Simulation summary

Calculations on Mg8Pd2Ag in C2/m with r²SCAN yield a states at the Fermi level of 0.31 per eV per atom.